an isolated pair of neutral S and Ar atoms, lowest electronic state found, positive if the Ar end is positive by scalar-relativistic r2SCAN => dipole at 2.8 Å internuclear separation 0.60 D, dipole at 3 Å internuclear separation 0.39 D, dipole at 3.25 Å internuclear separation 0.23 D
gaseous Sc(Me-amd)3, Me-amd: N,N'-dimethylacetamidinate by PBE0-D3(BJ) => permanent electric dipole moment 0.03 D, E_HOMO -5.36 eV, calculated frontier orbital energy gap 5.06 eV, ZPE 1028.9 kJ/mol, absolute entropy at 298 K and standard pressure 758 J/(mol K)
gaseous Co(acac)(C2H4)2, acac: acetylacetonato by PBE0-D3(BJ) (remark: a ground state's spin is unsure) => permanent dipole moment 0.42 D, E_HOMO -5.61 eV, calculated E_LUMO − E_HOMO 4.69 eV, zero-point vibrational energy 577.9 kJ/mol, S°_298 523 J/(mol K), harmonic wavenumber of the strongest infrared band 1652 cm⁻¹
gaseous Ge(NMe2) by PBE0-D3(BJ) => permanent dipole moment 1.69 D, E_HOMO -4.50 eV, calculated E_LUMO − E_HOMO 2.76 eV, zero-point vibrational energy 214.7 kJ/mol, S°_298 316 J/(mol K), harmonic wavenumber of the strongest infrared band 2997 cm⁻¹
an isolated pair of neutral N and Ge atoms, lowest electronic state found, positive if the Ge end is positive by scalar-relativistic r2SCAN => dipole at 0.4 Å internuclear separation 3.46 D, dipole at 0.45 Å internuclear separation 4.08 D, dipole at 0.5 Å internuclear separation 4.53 D, dipole at 0.6 Å internuclear separation 4.84 D, dipole at 0.7 Å internuclear separation -2.52 D, dipole at 0.8 Å internuclear separation -1.15 D
two-atom system of uncharged Al and K in free space, lowest electronic state located, positive if the negative end points away from K by scalar-relativistic r2SCAN => dipole at 0.4 Å internuclear separation 0.09 D, dipole at 0.45 Å internuclear separation -0.91 D, dipole at 0.5 Å internuclear separation 1.74 D, dipole at 0.6 Å internuclear separation 2.31 D, dipole at 0.7 Å internuclear separation 2.86 D, dipole at 0.8 Å internuclear separation 2.99 D
gaseous Cu(acac)(CO), acac: acetylacetonato by PBE0-D3(BJ) => permanent dipole moment 1.20 D, E_HOMO -6.63 eV, calculated E_LUMO − E_HOMO 5.05 eV, zero-point vibrational energy 317.0 kJ/mol, S°_298 439 J/(mol K), harmonic wavenumber of the strongest infrared band 2195 cm⁻¹
two-atom system of uncharged V and Pb in free space, lowest electronic state located, positive if the negative end points away from Pb by scalar-relativistic r2SCAN => dipole at 0.7 Å internuclear separation -2.63 D, dipole at 0.8 Å internuclear separation -2.26 D, dipole at 0.9 Å internuclear separation -2.43 D, dipole at 1 Å internuclear separation -3.04 D, dipole at 1.1 Å internuclear separation -5.51 D, dipole at 1.2 Å internuclear separation -5.53 D
gaseous AuMe3(CNMe), CNMe: methyl isocyanide by PBE0-D3(BJ) => permanent dipole moment 6.75 D, E_HOMO -6.08 eV, calculated E_LUMO − E_HOMO 5.27 eV, zero-point vibrational energy 411.5 kJ/mol, S°_298 475 J/(mol K), harmonic wavenumber of the strongest infrared band 2337 cm⁻¹
gaseous [In(NHtBu)3]2 by PBE0-D3(BJ) => permanent dipole moment 0.21 D, E_HOMO -5.69 eV, calculated E_LUMO − E_HOMO 5.19 eV, zero-point vibrational energy 2176.4 kJ/mol, S°_298 1065 J/(mol K), harmonic wavenumber of the strongest infrared band 3112 cm⁻¹
gaseous AuMe(PF3), name: methyl(trifluorophosphine)gold by ωB97M-V without VV10//ωB97X-D3(BJ) => total dipole moment 1.74 D
gaseous W(NtBu), name: (tert-butylimido)tungsten by ωB97M-V without VV10//ωB97X-D3(BJ) => total dipole moment 0.77 D